Computed values

## free-standing ZrO2 slab (parent phase: monoclinic P21/c, orientation: (111), cation layers: 6), La-doped at the slab center, 2 La on Zr sites and 1 oxygen vacancy per 49 Å², unpassivated
one-shot HSE06 on r²SCAN+rVV10 orbitals and geometries results
remark: not checked against measurements
solution energy (taking up hexagonal La2O3 and giving off monoclinic ZrO2): 0.745 eV per La

## a free-standing (-111) film of 6 cation layers cut from monoclinic (P21/c) Hf0.5Zr0.5O2, Hf and Zr in alternate planes, with 2 H2O taken up on each face, doped with 2 La for Hf and 1 O vacancy per 44 Å² cell, dopants in the second cation layer at the face with the higher vacuum level before doping
r²SCAN on r²SCAN+rVV10 geometries results
remark: not checked against measurements
solution energy (taking up hexagonal La2O3 and giving off monoclinic HfO2): 0.827 eV per La

## isolated slab with 6 metal-atom layers built from bulk ferroelectric Pca21 HfO2 in the (010) orientation, polar axis c, 2×1 cell, bare, doped with 1 La for Hf and 1 interstitial H per 53 Å² cell, dopants in the second cation layer at the face with the higher vacuum level before doping
LDA on r²SCAN+rVV10 geometries results
remark: not checked against measurements
solution energy (taking up hexagonal La2O3 and H2O and giving off monoclinic HfO2): -1.257 eV per La
change on doping in the vacuum-level step (face with the higher vacuum level before doping minus face with the lower vacuum level before doping): -0.02 eV